Simulation summary

At the HSE level, antimony replacing gallium in rhombohedral lanthanum gallium oxide (sublattice concentration 1/6) shows a lattice constant a of 5.599 Å, a lattice constant c of 13.90 Å, a mean distance from the doped site to its 6 nearest neighbours of 2.234 Å and a change in volume per atom of 6.905 %. At the rev-vdW-DF2 level, GaAlSb2(100) (Pca21) (15.0 Å slab) (remark: doubtful: it includes the strain energy of another functional's geometry) shows a surface energy of 0.57 J/m2. According to r²SCAN, neutral fluorine at an interstitial site in LiYB4H16 (P-42m) (simulation box of 44 atoms) has a net spin moment of the cell of 1 μB and a largest spin moment on one atom of 0.028 μB. According to HISS, Pb3CdSeTe3(010) (Cm) (8.8 Å slab) (remark: doubtful: it includes the strain energy of another functional's geometry) has a surface energy of 0.27 J/m2.